PET-MAD-S 1.6 (machine-learned potential) gives ordered In₀.₂₅Al₀.₇₅N (#156) (under uniaxial strain of +1% in the [0001] direction) a volume of 11.7 Å³ per atom. DFT-r2SCAN predicts that Sr2LaNbO6 (R-3) (on the lattice of Ba2LaNbO6) (remark: without LO-TO splitting) has a highest zone-center phonon frequency of 710 cm⁻¹. DFT-HSE06 predicts that CaLaAgSe₃ (#11) has a calculated smallest direct gap of 1.977 eV. DFT-PBEsol predicts that Ba₃MgO₄ (#167) has a volume of 18.3 Å³ per atom. DFT-r2SCAN predicts that Ga2Al5P4As3 (R3m) has a mean electron effective mass of 0.35 electron masses. PET-OMat-S (machine-learned potential) gives ordered PbS₀.₇₅Se₀.₂₅ (#59) (using the Hg₄S₃Se cell parameters) (remark: without LO-TO splitting) a highest zone-center phonon frequency of 221 cm⁻¹. WC predicts that NaTlTe2 (P-4m2) (remark: doubtful: the gap is so narrow that the bands may be crossed or inverted) has a calculated band gap of 0.02 eV. DFT-PBEsol gives CaNi₃Al₂ (#191) a resistivity times mean free path, ρλ (in the basal plane) of 36.04 10⁻¹⁶ Ω m², a resistivity times mean free path, ρλ (along c) of 6.596 10⁻¹⁶ Ω m², a Poisson's ratio (Hill average) of 0.246, a longitudinal speed of sound in a polycrystal of 6.434 km/s, a transverse speed of sound in a polycrystal of 3.734 km/s and an elastic Debye temperature of 503.5 K. DFT-PBEsol gives CsTlO2 (R-3m) (remark: doubtful) a static dielectric constant of 17.3. DFT-PBEsol gives ZnGeO₃ (#12) a volume of 10.5 Å³ per atom. DFT-r2SCAN predicts that ordered Cd₀.₇₅Zn₀.₂₅S (#215) has a volume of 23.8 Å³ per atom. DFT-HSE06 gives Mg3BN3 (P4/mmm) a calculated smallest direct gap of 1.498 eV. DFT-PBEsol gives MgB₂GeN₄ (#121) a calculated smallest direct gap of 3.115 eV. PET-OMAD-S+D3(BJ) (machine-learned potential) gives tetragonal CHN (#107) (P = 1.5 GPa) (remark: without LO-TO splitting) a highest zone-center phonon frequency of 3013 cm⁻¹. DFT-HSE06 predicts that V₄C (#141) has a calculated band gap of 0.00 eV. DFT-r2SCAN gives CsNaMoCl₆ (#149) (+1.2% biaxial strain parallel to (0001)) a lattice constant a of 6.912 Å, a lattice constant c of 7.523 Å, a density of 2.478 g/cm³, a mean distance to the nearest neighbour of 2.563 Å, a shortest distance from Na to its first shell of neighbours of 2.812 Å and a longest distance from Na to its first shell of neighbours of 2.812 Å.